Calculated properties

Crystal	Case	Functional	Remark	ΔγGB (specific resistance change from the clean GB) [fΩ m²]	Resistance–area product (RA) [fΩ m²]	Average probability of electron reflection [%]	Conductance per area from the Landauer formula [×10¹⁵ S/m²]
Ta at the Σ3 (111)[1-10] symmetric tilt grain boundary (coherent twin) in fcc Cu	substituting for Cu, 6.02 solute atoms per nm²	PBEsol + Landauer transport	the same calculation in r2SCAN missed its lab check on pure metals' clean boundaries; the solute hardly binds there; the solute's site lies off the boundary plane; may not be converged	1.08	1.11	55.3	0.4980
O at the bcc Mo Σ5(001) twist boundary	interstitial, 1.01 solute atoms per nm²	LAK + Landauer transport	the same calculation in r2SCAN missed its lab check on pure metals' clean boundaries; may not be converged	0.080	1.27	60.2	0.4754
NiAl (CsCl structure) Σ3 (112)[1-10] STGB containing Ta substituted for Al	1.24 solute atoms per nm²	r2SCAN + Landauer transport	this method missed its lab check on pure metals' clean boundaries; may not be converged	0.188	0.479	33.4	0.6975
N dopant at a twin boundary on the (21-31) plane of hcp ruthenium	interstitial, 1.07 solute atoms per nm²	r2SCAN + Landauer transport	this method missed its lab check on pure metals' clean boundaries; may not be converged	0.041	0.809	55.1	0.6814